Calculated properties

crystal, symmetry, method, result
Cs2TiF7, C2/c, DFT-HSE06, calculated band gap 2.01 eV
NbMnP, P-62m, DFT-r2SCAN, unscreened plasma energy of free electrons 2.46 eV; lowest plasmon 21.64 eV; sunlight absorbed by an opaque piece 42 %; daylight through a 10 nm film 20 %; mean interband ε2 from 800 to 2500 nm 47
SnSb4O12, I4/mmm, DFT-r2SCAN, "electrons per atom (filled shells, Sn 5s) 0.7; band centre from the valence band top (filled shells, Sn 5s) -6.99 eV; electrons per atom (filled shells, Sn 5p) 0.9; band centre from the valence band top (filled shells, Sn 5p) -4.23 eV; electrons per atom (filled shells, Sb 5s) 0.7; band centre from the valence band top (filled shells, Sb 5s) -8.44 eV"
ZnAlSn, P4/nmm, DFT-r2SCAN, reflectance (450 nm) 87 %; reflectance (550 nm) 87 %; reflectance (633 nm) 86 %; reflectance (650 nm) 86 %
Pd6AgAu, C2/m, DFT-r2SCAN, nearest neighbours (Pd–Ag) 2.79 Å; nearest neighbours (Pd–Pd) 2.79 Å; nearest neighbours (Pd–Au) 2.80 Å
KInBr4 (potassium tetrabromoindate), Pnna, r2SCAN+rVV10, mean Bader basin volume (K) 21.7 Å³; mean Bader basin volume (In) 18.5 Å³; mean Bader basin volume (Br) 41.3 Å³
Pt3Au2In8, Cmmm, DFT-r2SCAN, calculated band gap 0.00 eV
ZnCoSi2O6, Pbca, r2SCAN+U, volume 10.6 Å³/atom
KSrUBr6, P-31c, r2SCAN+U, nearest neighbours (U–Br) 2.93 Å; nearest neighbours (Sr–Br) 3.05 Å; nearest neighbours (K–Br) 3.33 Å
Ti5Ga3, P63/mcm, DFT-r2SCAN, formation energy -0.48 eV/atom
NbNi2Te2Se, P21/m, DFT-HSE06, calculated band gap with spin-orbit coupling 0.00 eV
BaSc2P2, I4/mmm, r2SCAN+rVV10, unscreened plasma energy of free electrons 1.58 eV; least unscreened plasma energy over polarisations 0.96 eV; lowest plasmon 13.33 eV; sunlight absorbed by an opaque piece 67 %; daylight through a 10 nm film 57 %; width of hyperbolic range 0.00 eV
Rb2CeTbSe4, P2/m, r2SCAN+rVV10, volume 31.6 Å³/atom
stillwellite-(Ce) (CeSiBO5), -, r2SCAN+U, other spins edge below the valence band top 2.23 eV; other spins edge above the conduction band bottom 0.88 eV
cubic Laves phase YbFe2, Fd-3m, DFT-r2SCAN, net magnetic moment 0.00 μB/atom
Ca2CuIn3, Cm, DFT-r2SCAN, mean Bader basin volume (Ca) 15.3 Å³; mean Bader basin volume (Cu) 22.9 Å³; mean Bader basin volume (In) 31.5 Å³
Mn3Ir, Cmcm, DFT-r2SCAN, mean Bader basin volume (Mn) 11.7 Å³; mean Bader basin volume (Ir) 21.1 Å³
CaMnF5, P21/c, r2SCAN+U, mean Bader charge (Ca) 1.72 e; mean Bader charge (Mn) 2.06 e; mean Bader charge (F) -0.76 e
Ni2PtGe4, R-3m, DFT-r2SCAN, absorption of a small sphere in water (400 to 700 nm) 13 μm²/μm³; absorption of a small sphere in water (700 to 1350 nm) 5.6 μm²/μm³
FeHP2O7 (iron(III) hydrogen pyrophosphate), P21/c, r2SCAN+U, hole mass (along c) 3.0 m_e; hole mass (along b) 5.2 m_e
SiS (silicon monosulfide), Cmc21, r2SCAN+rVV10, elastic constant (C11) 180 GPa; elastic constant (C12) 15.0 GPa; elastic constant (C13) 2.6 GPa; elastic constant (C22) 26.1 GPa; elastic constant (C23) 7.2 GPa; elastic constant (C33) 102 GPa
Ti4CuGaC2, P-6m2, DFT-r2SCAN, colour CIELAB (L*) 73; colour CIELAB (a*) -2; colour CIELAB (b*) -1; colour CIELAB (C*) 2
La2Mg4IrPt, Amm2, DFT-r2SCAN, states at the Fermi level 0.58 per eV per atom
MoBe12, I4/mmm, DFT-r2SCAN, resistivity times mean free path along worst axis 28.8 ×10⁻¹⁶ Ω m²
La3IrBr3, I4132, r2SCAN+rVV10, bulk modulus 33 GPa
Li2PbSiSeS3, Cm, r2SCAN shifted to the HSE06 gap + spin-orbit coupling, refractive index at 589 nm (at 27° from a) 3.01; refractive index at 589 nm (along b) 3.03; refractive index at 589 nm (at 12° from c) 3.44
YZn5, P6/mmm, DFT-r2SCAN, formation energy -0.28 eV/atom
C8H16N2S4, P21/c, r2SCAN+rVV10 shifted to the HSE06 gap, refractive index at long wavelengths 1.84; electronic permittivity 3.40; refractive index at 589 nm 1.90; birefringence at long wavelengths 0.198; birefringence at 589 nm 0.225; Abbe number 23
SrV2(P2O7)2, P-1, DFT-HSE06, calculated band gap 3.24 eV
CsCl-type LaHg, Pm-3m, DFT-r2SCAN, nearest neighbours (La–Hg) 3.37 Å
MnBrF, P21/m, r2SCAN+U+rVV10 shifted to the HSE06 gap, refractive index at 589 nm (at 32° from c) 1.77; refractive index at 589 nm (at 53° from a) 1.81; refractive index at 589 nm (along b) 1.82
Zr3NbZn4, P4/mmm, DFT-r2SCAN, states at the Fermi level per eV per atom of its element (Zr 4d) 0.44; states at the Fermi level per eV per atom of its element (Nb 4d) 0.73; states at the Fermi level per eV per atom of its element (Zn 3d) 0.006